Formula  Symmetry  Method  Remark  Result
Ag8Ge  I4/mmm  r2SCAN  -  Bader partial charge averaged over Ag sites 0.00 e; Bader partial charge averaged over Ge sites 0.00 e
MnAlCr4S8  F-43m  r2SCAN  -  net spin moment 0.6 μB/atom
Pd5Zn3  Cmmm  r2SCAN  -  plasma frequency 5.36 eV; Fermi velocity vF (rms) 7.43 ×10⁵ m/s; λ × ρ0 13.4 ×10⁻¹⁶ Ω m²; ωp,min 4.83 eV; largest principal value of ωp 5.80 eV; ρ × λ (best axis) 11.8 ×10⁻¹⁶ Ω m²
Tl3Sc2CrS6  C2/m  r2SCAN  -  net spin moment 0.0 μB/atom
LaAgCdF6  P42nm  r2SCAN  -  minimum Cd–F interatomic distance 2.21 Å; minimum La–F interatomic distance 2.33 Å; minimum Ag–F interatomic distance 2.39 Å
Ba3CrSb2O9  P-3m1  r2SCAN+U  -  d(log moment)/d(log volume) 0.13; bulk modulus B 150 GPa
Mn2FeAl  Imm2  r2SCAN  -  orbital-resolved DOS at EF for Mn 3d (eV⁻¹ per Mn atom) 0.38; orbital-resolved DOS at EF for Fe 3d (eV⁻¹ per Fe atom) 0.53; orbital-resolved DOS at EF for Al 3p (eV⁻¹ per Al atom) 0.21
C12H12Cl3NO2  P-1  r2SCAN+rVV10  -  electron effective mass 20.00 mₑ
Li2CaNb2O7  Imm2  r2SCAN  -  energy above the ground-state hull 39 meV atom⁻¹; cohesive energy per atom 6.05 eV/atom; density ρ 4.16 g/cm^3
CuAl5Se8  P-42m  r2SCAN shifted to the HSE06 gap  -  calculated absorption onset relative to the band gap 0.41 eV; photon energy at which the direct absorption coefficient reaches 10 μm⁻¹ 3.61 eV; linear absorption coefficient (direct transitions, 589 nm) 0.00 per μm; limiting efficiency of a 0.5-micrometre-thick solar cell based on the direct absorption spectrum 9.1 %
Ca2Pt4Zn3In  P-4m2  r2SCAN  metallic, and in good metals electrons carry most of the heat  Pugh's ratio B/G 4.16; vl 3.70 km s⁻¹; transverse speed of sound 1.58 km s⁻¹; average elastic wave velocity vm 1.78 km s⁻¹; Debye temperature 198 K; κL,min 0.53 W/m·K
BaAgInSn2  I4mm  r2SCAN  -  ε2 at 3 eV excluding the intraband (Drude) term 13; ε2 at 5 eV excluding the intraband (Drude) term 4.9
SrIn6  P4/nbm  r2SCAN  -  stiffness coefficient c11 59.3 GPa; stiffness coefficient c12 25.7 GPa; stiffness coefficient c13 23.5 GPa; stiffness coefficient c33 91.7 GPa; stiffness coefficient c44 21.6 GPa; stiffness coefficient c66 4.5 GPa
Ca2CrNi3P4  P-4m2  r2SCAN  -  mean-field transition temperature TMF 644 K; Weiss constant θ 644 K; energy width of the spin-wave spectrum 392 meV
CeSbTe  P4/nmm  r2SCAN+rVV10  -  D(EF) with spin-orbit interaction 0.66 per eV per atom
TiTaCrRu  P4mm  r2SCAN  -  magnetic moment on the titanium atom -0.28 μB; magnetic moment on the tantalum atom -0.18 μB; magnetic moment on the chromium atom 1.27 μB; magnetic moment on the ruthenium atom 0.07 μB
Hf3Zr3NiSn2  P-62m  r2SCAN  -  compression modulus 122 GPa
CaZnGa4  Cmcm  r2SCAN  -  Bader partial charge averaged over Ca sites 1.35 e; Bader partial charge averaged over Zn sites -0.19 e; Bader partial charge averaged over Ga sites -0.29 e
Ba2Mn3Bi2O2  I4/mmm  HSE06  -  calculated bandgap 0.8 eV
Sc4Pd2AuIn  R-3m  r2SCAN  -  ε2 at 3 eV excluding the intraband (Drude) term 7.5; ε2 at 5 eV excluding the intraband (Drude) term 11
Cu7Al  Fm-3m  r2SCAN  -  compression modulus 156 GPa
Li2SrNpF8  C2  r2SCAN  -  magnetic moment on the neptunium atom 2.62 μB
Mg3Zn13  Amm2  r2SCAN  -  L* value 94; a* value 3; b* value 2; metric chroma C*ab 4
LaNiAuAl2  P4/nmm  r2SCAN  -  EFG tensor eigenvalue Vzz for La 4.86 ×10²¹ V/m²; ηQ(La) 0.00; abs(CQ) for La 24.2 MHz; La NQR frequency ν_NQR (highest line) 5.19 MHz; EFG tensor eigenvalue Vzz for Ni 1.85 ×10²¹ V/m²; ηQ(Ni) 0.00